Q: What does PET-OMAD-S (machine-learned potential) give for Ge5Sn7 (space group Pmm2)?
A: The lowest zone-centre optic mode frequency (negative when imaginary) is 31.40 cm^-1.

Task: estimate the MACE-MPA-0 (machine-learned potential) result for orthorhombic PtPd$_2$Co$_3$Si$_3$ (space group Amm2).
Answer: lowest zone-centre optic mode frequency (negative when imaginary) 74.39 cm^-1

Q: What does LDA give for NaCl-type CuO?
A: The calculated band gap is 0.0 eV.

Task: estimate the mBJ result for tetragonal PbSrTi$_2$O$_6$ (space group P4/mmm).
Answer: calculated lowest direct band-gap energy E$_{dir}$ 2.316 eV

Task: estimate the r²SCAN result for hexagonal ZrAs (space group P6$_3$/mmc) (initialized in the wurtzite phase) (remark: doubtful: it includes the strain energy of another functional's geometry).
Answer: E − E(P63/mmc) 301.9 meV per atom

Task: estimate the LDA result for orthorhombic BaBiO$_2$Cl (space group Cmcm) (-2% biaxial strain parallel to (001)).
Answer: hole conductivity effective mass (directional harmonic mean) 2.269 m_e, strain energy 5.313 meV per atom and mean biaxial stress (tension positive) -2.174 GPa

Task: estimate the MACE-MPA-0 (machine-learned potential) result for tetragonal CaOsS$_3$ (space group I4/mcm).
Answer: elastic stiffness coefficient c$_{44}$ 8.48 GPa

Task: estimate the rev-vdW-DF2 result for K2CuBiCl6 (space group Fm-3m).
Answer: atomic volume 28 Å3/atom

Q: What does GGA-PBE give for orthorhombic Ni$_2$GeSi (space group Pmm2) (under uniaxial strain of +2.4% in the [100] direction)?
A: The a is 3.116 Å, the cell parameter along the b axis is 3.363 Å, the lattice parameter c is 4.803 Å, the D$_{calc}$ is 7.194 g/cm^3, the average nearest-neighbor distance is 2.368 Å and the minimum first-shell distance around Si is 2.337 Å.

Q: What does PW91 give for orthorhombic Fe$_3$CoNi$_8$ (space group Pmmm)?
A: The magnetization M is 1.3 μB per atom.

Task: estimate the GGA-PBE result for α-V2O5 (space group Pmmn) (+3% biaxial strain in the (100) plane).
Answer: hole conductivity effective mass (directional harmonic mean) 4.967 m_e, strain energy 5.617 meV per atom and mean biaxial stress (tension positive) 2.013 GPa

Q: What does rSCAN give for trigonal NbZr$_2$O$_6$ (space group P$\bar{3}$m1)?
A: The formation enthalpy is -3.4 eV/atom.